We ran r2SCAN on Ir2SnSb2 [P6_3/mmc] and found that its ΔHf is -0.21 eV/atom.